According to DFT (PBEsol), the (110) Ga$_{7}$Al$_{3}$ surface (C2/m) (7.7 Å slab) has a work function Φ of 4.43 eV.
At the hybrid DFT (HSE06) level, the (11-20) Cr$_{2}$SbTe$_{6}$ surface (P-31m) (3.5 Å slab) (remark: not the ground state) shows a work function Φ of 4.79 eV.
At the SG4 level, a (110) slab of Y$_{3}$Pt$_{2}$Ni (film thickness ~12 Å, {110}-oriented with respect to the parent cubic axes, Au in place of the outermost Pt) (remark: doubtful) shows a work function Φ of 3.10 eV.
According to BEEF-vdW, the (0001) surface of Fe3As (P63/mmc) (6.3 Å film) has a work function Φ of 4.68 eV.
According to DFT (PBEsol), the (11-20) Rb$_{2}$RhF$_{6}$ surface (P-3m1) (8.8 Å slab) has a work function Φ of 5.91 eV.
According to DFT (LDA), the (110) V$_{2}$Sn surface (I4/mmm) (9.1 Å slab) has a work function Φ of 4.48 eV.
At the DFT (r2SCAN) level, the (010) Sr$_{3}$NiAg surface (C2/m) (8.2 Å slab) (remark: doubtful: the cells may differ in a second way, such as a distortion that only some of them made, so their differences needn't come from the stated change) shows a work function Φ of 2.38 eV.
According to DFT (PBEsol), the (10-10) Pd$_{6}$Cu$_{2}$Ge surface (P-62m) (12.5 Å slab) has a work function Φ of 4.92 eV.
According to r2SCAN+SOC, the (001) neptunium surface (Pnma) (8.3 Å slab) has a work function Φ of 2.87 eV.
According to DFT (r2SCAN), the (100) BaGa$_{4}$ surface (I4/mmm) (9.1 Å slab) has a work function Φ of 3.55 eV.
According to DFT (r2SCAN), a 2D sheet of Hf$_{3}$TiTe$_{8}$ (R-3m) (3-layer-thick film) has a work function Φ of 4.94 eV.
At the optB88-vdW level, the (010) LaY$_{5}$As$_{6}$ surface (C2/m) (18.5 Å slab) shows a work function Φ of 4.02 eV.
According to MS-B86bl, the (100) Ta$_{5}$Au surface (Cmmm) (6.9 Å slab) has a work function Φ of 4.08 eV.
At the hybrid DFT (HSE06) level, the (11-20) LaScNi$_{2}$Si$_{2}$ surface (P-3m1) (4.1 Å slab) shows a work function Φ of 3.35 eV.
At the DFT (PBEsol) level, the (111) surface of Ti3In (Pm-3m) (4.7 Å film) shows a work function Φ of 4.34 eV.
At the DFT (r2SCAN) level, a (10-10) slab of Cu$_{5}$Al (film thickness ca. 8 Å, Miller–Bravais indices {11-20} in the hexagonal parent, Ag substitution at the outermost Cu positions) shows a work function Φ of 4.15 eV.
According to DFT (PBEsol), the (001) Ag$_{8}$Cu surface (C2/m) (10.7 Å slab) has a work function Φ of 4.38 eV.
At the SCAN+rVV10 level, the (101) MgTi surface (P4/nmm) (10.9 Å slab) shows a work function Φ of 3.67 eV.
At the r2SCAN+SOC level, the (11-20) AuAgCuIn surface (P3m1) (4.5 Å slab) shows a work function Φ of 4.64 eV.
Experimentally, Sn (phase not stated) has a work function of 4.42 eV (polycrystal, less well substantiated, contact potential difference). According to DFT (PBEsol), the (110) surface of Sn (Pa-3) (4.2 Å film) (remark: doubtful: the cells may differ in a second way, such as a distortion that only some of them made, so their differences needn't come from the stated change) has a work function Φ of 4.57 eV.
At the DFT (r2SCAN) level, the (10-10) surface of EuCdSn (P63mc) (4.2 Å film) shows a work function Φ of 3.85 eV.
At the DFT (PBEsol) level, the (11-20) surface of ZrTiNb2N4 (P3m1) (4.5 Å film) shows a work function Φ of 3.80 eV.
According to HSE12, the (10-10) YGa$_{3}$Al$_{2}$ surface (P-3m1) (11.7 Å slab) has a work function Φ of 4.18 eV.
According to hybrid DFT (HSE06), the (0001) Y$_{2}$Pt$_{6}$P surface (R-3m) (5.7 Å slab) (remark: doubtful) has a work function Φ of 4.94 eV.